1. ordered Cd0.5Zn0.5SiO3 (space group R3, rhombohedral): DFT-PBEsol lattice constant a 4.832 Å, lattice constant c 14.49 Å
2. SrHfO3 (space group Pnma), (001) surface, 11.5 Å film: SevenNet-l3i5 (machine-learned potential) surface energy 1.19 J/m²
3. ordered Mg0.2Zn0.8Te (space group Cm, monoclinic), neutral vacant Te site (site 4 of 5), periodic cell with 30 atoms: HSE06@PBE computed widest gap near the Fermi level 2.141 eV, computed gap between filled and empty levels 2.141 eV
4. hexagonal close-packed rhenium(11-20) surface, 6.9 Å thick layer: DFT-PBE mean distance to the nearest neighbour 2.578 Å, distance between the film's outermost nuclei 5.280 Å, shortest distance between two atoms 2.561 Å
5. ordered Ga0.2Al0.4In0.4Sb (space group Cm, monoclinic): DFT (r2SCAN) computed band gap 0.74 eV
6. Hf5Al2C3 (space group C2/m, monoclinic), Zn at the Al position, substituted fraction x = 1/6: DFT-PBE lattice constant a 5.688 Å, lattice constant b 3.284 Å, lattice constant c 17.12 Å, mean distance from the doped site to its 12 nearest neighbours 3.145 Å, change in volume per atom -0.048 %
7. clausthalite (lead selenide), (110) facet, 13.1 Å thick layer: HSE06@PBE ionization potential 5.04 eV
8. CdSnF6 (space group R-3, rhombohedral), neutral Sn antisite on the Cd site, vs. pure elements, 32 atoms/cell: PET-OMAD-S (machine-learned potential) formation energy -0.14 eV
9. GeBiScTe4, neutral Sc vacancy in a sheet, 28-atom cell: hybrid DFT (HSE06) (remark: doubtful: the cell, or its vacuum, may be too small for this result) electron affinity 5.02 eV
10. Se5S (space group C2, monoclinic), neutral S antisite on the Se site (site 2 of 3), periodic cell with 36 atoms: revPBE+D3(BJ) computed widest gap near the Fermi level 0.644 eV, computed gap between filled and empty levels 0.644 eV
11. mixed-valence perovskite CsAuBr3: DFT-PBE lattice constant a 7.935 Å, lattice constant c 11.81 Å, density 5.089 g/cm³, mean distance to the nearest neighbour 2.802 Å [experiment: a = 7.759, c = 11.308 Å (tetragonal distorted perovskite, powder X-ray diffraction)]
12. trigonal Te (space group P3121), (0001) surface, 14.0 Å film: BLYP work function 4.38 eV [experiment: Te (P3121): work function = 4.8 eV (photoelectric)]